DFT results

| crystal | space group | case | measured | functional | remark | result |
|---|---|---|---|---|---|---|
| wurtzite CdS | P6$_3$mc | (0001) in-plane biaxial strain of -0.75% | - | PET-OMat-S (machine-learned potential) | - | energy relative to the unstrained cell 0.821 meV/atom; mean in-plane stress, positive in tension -0.674 GPa |
| cubic ordered Cs$_{0.5}$K$_{0.5}$ | Pm-3m | (001) in-plane biaxial strain of -1% | - | PET-OMat-S (machine-learned potential) | without LO-TO splitting | highest zone-center phonon 46 cm⁻¹ |
| trigonal Ag1 In1 Sn2 | P-3m1 | - | - | r2SCAN+D3(BJ) | - | density of states within about 0.2 eV of the Fermi level 0.373 states/eV per atom; mean Fermi velocity 9.195 10⁵ m/s |
| trigonal Ta1 Ti1 | P-3m1 | - | - | r2SCAN | - | lattice constant a 2.905 Å; lattice constant c 9.774 Å; density 10.64 g/cm³; mean distance to the nearest neighbour 2.880 Å |
| 4H-ZnS | - | (0001) in-plane biaxial strain of +3.6% | unstrained ZnS (4H, P63mc): band gap = 3.85 eV | HSE06@PBE | - | calculated band gap 2.80 eV |
| Ba2Cu2PSb | P-6m2 | +2% biaxial strain in the (0001) plane | - | PET-OMAD-S (machine-learned potential) | - | energy relative to the unstrained cell 6.286 meV/atom; mean in-plane stress, positive in tension 2.052 GPa |
| hexagonal ordered Mo$_{0.5}$W$_{0.5}$Te$_2$ | P-6m2 | - | - | TPSS | - | electron effective mass 0.45 electron masses |
| trigonal Hg1 Te1 | P3$_2$21 | - | Hg1 Te1 (zincblende, F-43m): band gap = 0.0 eV (298 K, zero-gap, direct) | GW (G₀W₀@PBE) | - | calculated smallest direct gap 1.262 eV |
| GeSi3 | P2/m | - | - | PBE | - | shortest distance from Si to its first shell of neighbours 2.344 Å; longest distance from Si to its first shell of neighbours 2.439 Å |
| monoclinic Mo2 S7 Se1 W2 | Cm | - | - | PBE | doubtful | electron effective mass 0.56 electron masses |
| AgCuIn4 | I422 | - | - | r2SCAN+D3(BJ) | - | formation energy -0.01 eV per atom |
| geikielite (MgTiO3) | R-3 | - | density = 4 g/cm³, a = 5.054, c = 13.905 Å (geikielite, powder, 298 K, after cooling from 890 C, X-ray diffraction) | PBEsol | - | density 3.912 g/cm³; mean distance to the nearest neighbour 1.901 Å; lattice constant a 5.050 Å; lattice constant c 13.85 Å; mean distance from the Mg site to its 6 nearest neighbours 2.098 Å |